Computed values

| Compound | Space group | System | Method | Result | experimental value |
|---|---|---|---|---|---|
| CdInSbTe | R3m | - | the study of doping limits (r²SCAN+rVV10, against HSE06's band edges) | depth of the n-type pinning level below the bottom of the conduction band -0.26 eV; VBM-referenced Fermi energy at the hole-doping limit 0.03 eV | - |
| SrBi2O6 | P-31m | - | DD-r²SCANH with spin-orbit coupling | calculated VBM–CBM gap 3.99 eV | optical gap 2.0 eV (diffuse reflectance) |
| GdTaO4 | P2/c | (010) surface | r²SCAN | surface energy per unit area 0.81 J/m^2 | - |
| Ac4GeTe3 | Cmmm | - | GGA-PBEsol | calculated VBM–CBM gap 0.00 eV | - |